Calculated properties

According to r2SCAN, a Ga atom (bonded to 6 O; 3.85 Å from the defect) at an O vacancy holding one H (charge +1; as H on metal; the missing O was bonded to 1 In and 2 Ga; nearest metals Ga at 1.7 Å, In at 2.2 Å, Ga at 2.8 Å, Ga at 3.0 Å and Ga at 3.3 Å) in amorphous In-Ga oxide (In:Ga = 1:5) (remark: such values missed their lab check; a learned potential made the glass; includes a lasting rearrangement of the glass; the sign means little, as η is near 1) has a quadrupole coupling C_Q of ⁷¹Ga of -16.3 MHz and a field-gradient asymmetry η of 0.96. According to r2SCAN, a Ga atom (bonded to 5 O; 3.75 Å from the defect) at an O vacancy holding two H (charge 0; as two H on metals; the missing O was bonded to 2 Ga and 1 Zn; nearest metals Ga at 1.7 Å, Ga at 1.9 Å, Zn at 2.0 Å, Zn at 3.0 Å and Ga at 3.1 Å) in amorphous Ga-Zn-O with Ga:Zn = 2:1 (remark: such values missed their lab check; a learned potential made the glass) has a quadrupole coupling C_Q of ⁷¹Ga of 14.0 MHz and a field-gradient asymmetry η of 0.60.